First-principles data

| crystal | theory | interatomic distance R(Ta-Si) of the newly created bond in the first product [Å] | MBO(Ta–Si) for the new bond in the first product | net atomic charge of Ta in the first product by Hirshfeld partitioning [e] | length of the new hydrogen–nitrogen bond in the second reaction product [Å] | Mayer bond order of the second product's new hydrogen–nitrogen bond |
|---|---|---|---|---|---|---|
| homogeneous gas-phase reaction of the Ta(N(CH<sub>3</sub>)<sub>2</sub>)5 precursor with SiH<sub>2</sub>Cl<sub>2</sub> (silylated product Ta(N(CH<sub>3</sub>)<sub>2</sub>)4(SiHCl<sub>2</sub>), byproduct HN(CH<sub>3</sub>)<sub>2</sub>) | ωB97X-D3(BJ) | 2.63 | 0.82 | 0.60 | 1.01 | 0.98 |